First-principles data

At the DFT-PBEsol level, Hf3RhFe2Al3 (P-62m) shows a B0 of 163 GPa. At the DFT-PBEsol level, As4SSe5 (C2/m) shows a heat of formation of -0.07 eV atom⁻¹. According to PET-OMAD-S (machine-learned potential), orthorhombic AlZr6Mg (Cmmm) (chemically ordered, Cmmm) has a VRH shear modulus G of 37.16 GPa, an isotropic Young's modulus in the Voigt–Reuss–Hill (VRH) scheme of 97.06 GPa, a highest Γ-point phonon frequency of the simulation cell of 285.8 cm⁻¹, a total-energy difference E − E(ordered P4/mmm) of -0.964 meV/atom, a VRH Poisson's ratio of 0.306 and a longitudinal wave velocity of the polycrystalline aggregate of 4.729 km/s. At the DFT-r2SCAN level, tetragonal Al5CoTi2 (P4/mmm) shows a total magnetic moment per atom of 0.19 μB/atom. At the r2SCAN+D3(BJ) level, C14H8ClNO2 (P212121) (at 1.5 GPa) shows a computed min. direct gap of 1.924 eV. According to DFT-r2SCAN, tetragonal Ga5FeTa (P4/mmm) (-2.25% (001) biaxial strain) has a unit cell dimension a of 3.947 Å, a unit-cell parameter c of 6.652 Å, a volumetric mass density of 9.380 g/cm3, a mean distance to the closest neighbouring atom of 2.492 Å, a shortest Ta nearest-neighbour distance of 2.791 Å and a longest Ta bond length in the first coordination shell of 2.817 Å. At the DFT-PBEsol level, Sr4TiCoO8 (Cmmm) (at 4 GPa) shows a total magnetic moment per atom of 0.07 μB/atom. According to DFT-PBEsol, rhombohedral YRbO2 (R-3m) ([11-20]–[1-100] shear strain: +3.38%) has a mean distance to the closest neighbouring atom of 2.426 Å, a shortest O nearest-neighbour distance of 2.279 Å and a longest O bond length in the first coordination shell of 2.321 Å. According to DFT-r2SCAN, orthorhombic AlWS4 (Pmmm) has a volume per atom of 18.7 A^3/atom. At the DFT-r2SCAN level, monoclinic Mg2Ge2NSb3 (C2) shows a computed min. direct gap of 0.541 eV. At the DFT-PBEsol level, trigonal Ti2Si2CrC5 (P3m1) shows an average DOS within approximately ±0.2 eV of the Fermi level of 0.292 states/eV per atom, an electron spin polarization in an energy window around EF of 58.74 % and a maximum local spin moment of 1.782 Bohr magnetons. At the PET-OMat-S (machine-learned potential) level, rhombohedral Fe3MnHf2 (R-3m) shows a heat of formation of -0.31 eV atom⁻¹.